The reaction O-[C4H12NSi]* + MoO2Cl2 → O-MoO2Cl* + [C4H12NSi]Cl at a full inhibitor layer of bis(dimethylamino)dimethylsilane (bound by SiMe2(NMe2)2 + H* → SiC4H12N* + C2H7N; 2.0 per nm²), less one molecule per cell, on a-MoO3 surface (4.1 OH nm⁻²) representing the native oxide of molybdenum (1.46 nm² cell, gas at 10 Pa) was studied in transition-state theory on rev-vdW-DF2//r2SCAN+rVV10 (remark: not checked against measurements; one patch of a glass that a learned potential made; with estimated vibrations), where its log₁₀ of the net reaction rate per surface site (s⁻¹) at 250 °C, side reactions ignored equals -9.0, its log₁₀ of the net reaction rate per surface site (s⁻¹) at 400 °C, side reactions ignored equals -7.1 and its log₁₀ of the net reaction rate per surface site (s⁻¹) at 550 °C, side reactions ignored equals -5.9.

Within r2SCAN+rVV10, (dimethylamino)dimethyl(3,3,3-trifluoropropyl)silane adsorbed on a-HfO2 (6.7 OH/nm²) (1.19 nm² cell) (remark: not checked against measurements; one patch of a glass that a learned potential made) is found to have a molecular adsorption energy (negative if bound) of -1.37 eV.